Calculated properties

tetragonal thallium copper telluride TlCu₂Te₂ in I4/mmm, tetragonal by r2SCAN meta-GGA -> N_6s(EF) of Tl in states/(eV·Tl atom) 0.036, N_6p(EF) of Tl in states/(eV·Tl atom) 0.074, N_3d(EF) of Cu in states/(eV·Cu atom) 0.21, N_5s(EF) of Te in states/(eV·Te atom) 0.012, N_5p(EF) of Te in states/(eV·Te atom) 0.52
GdMg2 in Fd-3m by r2SCAN meta-GGA -> N_5d(EF) of Gd in states/(eV·Gd atom) 1.39, N_4f(EF) of Gd in states/(eV·Gd atom) 0.031
monoclinic rubidium rhodium neptunium sulfide RbRhNpS₃ in P2₁/m, monoclinic by r2SCAN+rVV10 -> N_4d(EF) of Rh in states/(eV·Rh atom) 1.11, N_6d(EF) of Np in states/(eV·Np atom) 0.11, N_5f(EF) of Np in states/(eV·Np atom) 0.60, N_3p(EF) of S in states/(eV·S atom) 0.21
Y2Rh4Ga5 in Fmmm by r2SCAN meta-GGA -> N_4d(EF) of Y in states/(eV·Y atom) 0.74, N_4d(EF) of Rh in states/(eV·Rh atom) 0.47, N_4s(EF) of Ga in states/(eV·Ga atom) 0.021, N_4p(EF) of Ga in states/(eV·Ga atom) 0.44